First-principles data

θ-alumina, Mg–vacancy defect pair (Mg$_\text{Al}$–V$_\text{Al}$) by HSE06 hybrid DFT (remark: Mg_Al–v_Al(-4) may not be converged; Mg_Al–v_Al can rearrange into a lower defect; shallow levels aren't counted) => lowest stable charge state -4 e
alpha-quartz SiO2 [P3221], Al on Si's site next to interstitial Li by HSE06 hybrid DFT (remark: some electrons of Al_Si–Li_i(-2) may be the host's own; shallow levels aren't counted) => lowest stable charge state -2 e
bixbyite indium oxide, Mg–vacancy defect pair (Mg$_\text{In}$–V$_\text{In}$) by HSE06 hybrid DFT (remark: Mg_In–v_In(-4) may not be converged; shallow levels aren't counted) => lowest stable charge state -4 e
β-silicon nitride, Mg–O defect pair (Mg$_\text{Si}$–O$_\text{i}$) by HSE06 hybrid DFT (remark: the host may rearrange around Mg_Si–O_i(-4); Mg_Si–O_i(-4) may not be converged; Mg_Si–O_i can rearrange into a lower defect; shallow levels aren't counted) => lowest stable charge state -4 e
monoclinic zirconia, Al–Cl defect pair (Al$_\text{Zr}$–Cl$_\text{O}$) by HSE06 hybrid DFT (remark: shallow levels aren't counted) => lowest stable charge state -1 e
m-hafnium oxide, La-on-Hf substitution (La$_\text{Hf}$) by HSE06 hybrid DFT (remark: shallow levels aren't counted) => lowest stable charge state -1 e
zinc-blende ZnSe, vacancy–H defect pair (V$_\text{Zn}$–H$_\text{i}$) by HSE06 hybrid DFT (remark: shallow levels aren't counted) => lowest stable charge state -1 e
zinc-blende gallium antimonide [#216], vacancy–H defect pair (V$_\text{Sb}$–H$_\text{i}$) by HSE06 hybrid DFT (remark: v_Sb–H_i(-1) can rearrange into a lower defect; v_Sb–H_i can rearrange into a lower defect; shallow levels aren't counted) => lowest stable charge state -1 e
beta-gallium oxide [#12], Ge–S defect pair (Ge$_\text{Ga}$–S$_\text{O}$) by HSE06 hybrid DFT (remark: shallow levels aren't counted) => lowest stable charge state 1 e
wurtzite GaN [P63mc], Li on Ga's site next to interstitial Be by HSE06 hybrid DFT (remark: Li_Ga–Be_i(0) can rearrange into a lower defect; Li_Ga–Be_i(0) is lower with its parts further apart; Li_Ga–Be_i can rearrange into a lower defect; shallow levels aren't counted) => lowest stable charge state 0 e
zinc-blende GaP [F-43m], O on P's site next to Te on P's site by HSE06 hybrid DFT (remark: the host may rearrange around O_P–Te_P(0); shallow levels aren't counted) => lowest stable charge state 0 e
wurtzite beryllium oxide, vacancy–vacancy defect pair (V$_\text{O}$–V$_\text{O}$) by HSE06 hybrid DFT (remark: v_O–v_O(-4) may not be converged; shallow levels aren't counted) => lowest stable charge state -4 e